Task: estimate the r²SCAN result for cubic NbBaS<sub>3</sub> (Pm-3m) (+1% biaxial strain in the (001) plane).
Answer: atomic volume 23 Å³/atom

Task: estimate the HSE06 result for rhombohedral Rb<sub>3</sub>SbF<sub>6</sub> (R3).
Answer: atomic volume 21 Å³/atom

Task: estimate the PET-OMat-S (machine-learned potential) result for SrCu2Se4 (I41/a).
Answer: atomic volume 25 Å³/atom

Q: What does PET-MAD-S 1.6 (machine-learned potential) give for orthorhombic AlAg<sub>3</sub>F<sub>8</sub> (C222) (-2% uniaxial strain along [100])?
A: The atomic volume is 15 Å³/atom.